Computed values

HSE06 hybrid DFT run on W₁₁O₄N₁₆ (space group Cm) finished: calculated band gap = 0.91 eV
r2SCAN+rVV10 run on Zr₂AlSe₆ (space group P1̄) finished: density = 5.01 g/cm³, energy above competing phases = 34 meV/atom, cohesive energy = 4.85 eV/atom, states at Fermi level = 0.09 per eV per atom